First-principles data

At the WC level, Mn₂CuNiSe₄ in P-42m, No. 111 shows a total magnetic moment per atom of 0.87 μ_B/atom.

According to PBEsol, CaRhPdGe₂ in I-4m2, No. 119 has a B_0 of 108 GPa.

According to r2SCAN, Hf₃Co₂Ga₃ in P-62m, No. 189 (lattice fixed to that of Ti₃Co₂Ga₃) has an average DOS within approximately ±0.2 eV of the Fermi level of 0.383 states/eV per atom.

At the LDA level, Pb₄GeSi₇ in P3m1, No. 156 (under an applied pressure of 2 GPa) (remark: doubtful: the cell's symmetry or starting geometry may have kept it from a lower structure) shows an average DOS within approximately ±0.4 eV of the Fermi level of 0.429 states/eV per atom.